hafnium silicate (HfSiO4) (I41/amd, tetragonal), N on the O site (N_O), net magnetization 1 μB (q = +2), 0 μB (q = +1), metastable geometry for q = +1 | hybrid DFT (HSE06) (remark: one charge is never the lowest (negative U); the same atoms are lower as another defect) | mass-weighted displacement ΔQ between charge states +2 and +1 2.26 amu^½ Å | largest atomic displacement between the +2 and +1 charge states 0.12 Å
diamond-cubic germanium, C–As defect pair (C_Ge–As_Ge), spin-polarized, total moment 1 μB at charge state 0 and 0 μB at charge state -1 | DFT (r2SCAN) (remark: the pair isn't bound at some charges) | mass-weighted displacement ΔQ between charge states 0 and -1 1.34 amu^½ Å | largest atomic displacement between the 0 and -1 charge states 0.17 Å
diamond cubic silicon, B–Au defect pair (B_Si–Au_Si), spin-polarized, total moment 1 μB at charge state +1 and 2 μB at charge state 0 | DFT (r2SCAN) (remark: the spin is unsure) | mass-weighted displacement ΔQ between charge states +1 and 0 0.90 amu^½ Å | largest atomic displacement between the +1 and 0 charge states 0.05 Å
ordered Hf0.5Zr0.5O2 (Pc, monoclinic), vacancy–Mg defect pair (V_O–Mg_Hf), O site, CN = 2 Hf + 1 Zr, ⟨d⟩ = 2.11 Å, M = 0 μB (q = +2) and 1 μB (q = +1) | DFT (r2SCAN) (remark: one charge is never the lowest (negative U)) | mass-weighted displacement ΔQ between charge states +2 and +1 6.06 amu^½ Å | largest atomic displacement between the +2 and +1 charge states 0.80 Å
beta-gallium oxide, Sb on the Ga site (Sb_Ga), Ga sublattice position coordinated by 6 O atoms, mean separation 2.00 Å, total spin magnetization 1 μB (charge state +1), 0 μB (charge state 0) | DD-r2SCAN (remark: one charge is never the lowest (negative U)) | mass-weighted displacement ΔQ between charge states +1 and 0 2.43 amu^½ Å | largest atomic displacement between the +1 and 0 charge states 0.24 Å
hexagonal La2O3 (P-3m1), C on La's site, net spin 2 μB at charge -3 and 1 μB at charge -4 | HISS (remark: the same atoms are lower as another defect) | mass-weighted displacement ΔQ between charge states -3 and -4 3.30 amu^½ Å | largest atomic displacement between the -3 and -4 charge states 0.16 Å
wurtzite aluminum nitride (P63mc, hexagonal), H–Sc defect pair (H_i–Sc_Al), net magnetization 0 μB (q = +1), 1 μB (q = 0), metastable geometry for q = +1 | DD-r2SCAN (remark: one charge is never the lowest (negative U)) | mass-weighted displacement ΔQ between charge states +1 and 0 2.42 amu^½ Å | largest atomic displacement between the +1 and 0 charge states 1.01 Å
wurtzite GaN (P63mc), F on N's site next to Mn on Ga's site, net spin 4 μB at charge 0 and 5 μB at charge -1 | HISS (remark: one charge is never the lowest (negative U); may be a broken-symmetry spin state; it has rearranged away from the named sites) | mass-weighted displacement ΔQ between charge states 0 and -1 5.27 amu^½ Å | largest atomic displacement between the 0 and -1 charge states 0.57 Å
interstitial In near the interface of amorphous SiO2 on amorphous InGaZnO4 (model 2), 3.7 Å into the amorphous SiO2 from interface 2, bonded to 4 O at charge +3, bonded to 1 O at charge +1 | hybrid DFT (HSE06) (remark: one site in one model; includes a wider rearrangement of the stack; not converged with the cell's size; an unsure charge correction; this method missed its lab check; includes rebonding) | mass-weighted displacement ΔQ between charge states +3 and +1 29.3 amu^½ Å
3C-silicon carbide, vanadium on the Si site, spin-polarized, total moment 1 μB at charge state 0 and 2 μB at charge state -1 | DFT (r2SCAN) (remark: one charge would lose its carrier to a band) | mass-weighted displacement ΔQ between charge states 0 and -1 0.56 amu^½ Å | largest atomic displacement between the 0 and -1 charge states 0.05 Å
ZB gallium arsenide, Fe on the Ga site (Fe_Ga), spin-polarized, total moment 5 μB at charge state 0 and 4 μB at charge state -1 | hybrid DFT (HSE06) | mass-weighted displacement ΔQ between charge states 0 and -1 1.14 amu^½ Å | largest atomic displacement between the 0 and -1 charge states 0.03 Å
beta-silicon nitride (P63/m, hexagonal), O–O defect pair (O_i–O_i), net magnetization 0 μB (q = -2), 1 μB (q = -3), metastable geometry for q = -2 | HISS (remark: one charge is never the lowest (negative U); the pair isn't bound at some charges) | mass-weighted displacement ΔQ between charge states -2 and -3 4.11 amu^½ Å | largest atomic displacement between the -2 and -3 charge states 0.53 Å